| Crystal | Symmetry | Functional | Result |
|---|---|---|---|
| MgHf2Al3 | P6_3/mmc, #194 | r²SCAN | Hf 5d orbital occupancy per atom 3.2; occupied Hf 5d band center relative to the Fermi level -1.59 eV; Al 3p orbital occupancy per atom 2.5; occupied Al 3p band center relative to the Fermi level -3.28 eV |
| HoCuGe | P6_3/mmc, #194 | r²SCAN | Ge 4p orbital occupancy per atom 3.4; occupied Ge 4p band center relative to the Fermi level -2.85 eV |
| PdPtCuAg | R3m, #160 | r²SCAN | Ag 4d orbital occupancy per atom 9.9; occupied Ag 4d band center relative to the Fermi level -4.60 eV |
| B2 ZrPd | Pm-3m | r²SCAN | Zr 4d orbital occupancy per atom 2.9; occupied Zr 4d band center relative to the Fermi level -2.45 eV; Pd 4d orbital occupancy per atom 9.2; occupied Pd 4d band center relative to the Fermi level -3.86 eV |